Calculated properties

With hybrid DFT (HSE06), we obtain for Ge1 Se5 Sn1 Sr2 [Cmc21, orthorhombic] a calculated band gap with spin-orbit coupling of 0.00 eV. Calculations on NaAg2Be2F7 [R32] with DFT (r2SCAN) yield a mean Bader charge (Na) of 0.92 e, a mean Bader charge (Ag) of 0.77 e, a mean Bader charge (Be) of 1.78 e and a mean Bader charge (F) of -0.86 e. With DFT (r2SCAN), we obtain for Ag4 Al1 Ga2 [P-1, triclinic] a states at the Fermi level per eV per atom of its element (Ag 4d) of 0.050, a states at the Fermi level per eV per atom of its element (Ga 4s) of 0.10, a states at the Fermi level per eV per atom of its element (Ga 4p) of 0.31 and a states at the Fermi level per eV per atom of its element (Al 3p) of 0.31. With DFT (r2SCAN), we obtain for Ca3 Ga3 Ru1 [C2/m, monoclinic] a field gradient Vzz (Ru) of -2.59 ×10²¹ V/m², a field gradient's asymmetry (Ru) of 0.14, a quadrupole coupling size (Ru) of 28.8 MHz and a highest NQR line (Ru) of 8.62 MHz. With DFT (r2SCAN), we obtain for Zn2P4O12·8H2O [P-1, triclinic] a bulk over shear modulus of 2.30, a longitudinal sound speed of 4.95 km/s, a transverse sound speed of 2.60 km/s, a mean sound speed of 2.91 km/s, a Debye temperature of 407 K and a minimum lattice thermal conductivity of 1.3 W/(m K). Calculations on La4SiSeS2 [P2/m] with r2SCAN+rVV10 yield a volume of 27.3 Å³ per atom. With DFT (r2SCAN), we obtain for Al5 Au1 La1 Pt1 [Imm2, orthorhombic] a calculated band gap with spin-orbit coupling of 0.00 eV. With DFT (r2SCAN), we obtain for F6 Hg1 Sb1 [P42/mcm, tetragonal] an electron mass (in the ab plane) of 1.1 m_e and an electron mass (along c) of 0.63 m_e.